First-principles data

the gas-phase dissociative ionization e⁻ + GaMe2(nBu) → GaMe2 + nBu⁺ (rearranged) + 2 e⁻ was studied in B2GP-PLYP-D3(BJ)//ωB97X-D3(BJ) (remark: not checked against measurements), where its thermochemical threshold E_th(0 K) equals 10.09 eV. the gas-phase dissociative electron attachment e⁻ + SiH2(SMe2) → SiH(SMe2)⁻ + H was studied in r2SCAN-D4//ωB97X-D3(BJ) (remark: not checked against measurements), where its thermochemical threshold E_th(0 K) equals 2.59 eV. the gas-phase dissociative electron attachment e⁻ + SnMe2(CF3) → SnMe2 + CF3⁻ was studied in B2GP-PLYP-D3(BJ)//ωB97X-D3(BJ) (remark: not checked against measurements), where its thermochemical threshold E_th(0 K) equals -0.02 eV. the NbF₃Cl + Cl⁺ + 2e⁻ channel in the electron ionization of gas-phase NbF₃Cl₂ was studied in B2GP-PLYP-D3(BJ)//ωB97X-D3(BJ) (remark: not checked against measurements), where its thermochemical threshold E_th(0 K) equals 16.39 eV. Within PBE0-D3(BJ)//ωB97X-D3(BJ), the gas-phase dissociative ionization e⁻ + GaMeCl2 → GaCl2 + CH3⁺ + 2 e⁻ (remark: not checked against measurements) is found to have a thermochemical threshold E_th(0 K) of 13.11 eV. the gas-phase dissociative ionization e⁻ + GaMe(Me-amd) → GaMe⁺ + Me-amd + 2 e⁻ (Me-amd: N,N'-dimethylacetamidinato) was studied in r2SCAN-D4//ωB97X-D3(BJ) (remark: not checked against measurements), where its thermochemical threshold E_th(0 K) equals 10.07 eV. Within PBE0-D3(BJ)//ωB97X-D3(BJ), the dissociative attachment process e + WO(OH)₂ → O⁻ + W(OH)₂ in the gas phase (remark: not checked against measurements; a ground state's spin is unsure) is found to have a thermochemical threshold E_th(0 K) of 6.14 eV. Within r2SCAN-D4//ωB97X-D3(BJ), the reaction PtF₂(g) + e⁻ → PtF⁺(g) + F(g) + 2e⁻ (remark: not checked against measurements; a ground state's spin is unsure) is found to have a thermochemical threshold E_th(0 K) of 14.89 eV. Within ωB97M-V//ωB97X-D3(BJ), the gas-phase ion-pair formation e⁻ + Ta(OH) → Ta⁺ + OH⁻ + e⁻ (remark: not checked against measurements; an atom's spin-orbit lowering may be too small) is found to have a thermochemical threshold E_th(0 K) of 10.68 eV. the gas-phase dissociative electron attachment e⁻ + TeMe(SMe) → TeMe⁻ + SMe was studied in ωB97M-V//ωB97X-D3(BJ) (remark: not checked against measurements), where its thermochemical threshold E_th(0 K) equals 0.47 eV. the gas-phase ion-pair formation e⁻ + dmp → CH2NMe2⁻ + C2H4⁺ + e⁻ (parent molecule: 3-dimethylaminopropyl radical) was studied in PBE0-D3(BJ)//ωB97X-D3(BJ) (remark: not checked against measurements), where its thermochemical threshold E_th(0 K) equals 11.39 eV. the gas-phase dissociative electron attachment e⁻ + IrHCl3 → IrCl3 + H⁻ was studied in PBE0-D3(BJ)//ωB97X-D3(BJ) (remark: not checked against measurements), where its thermochemical threshold E_th(0 K) equals 2.01 eV.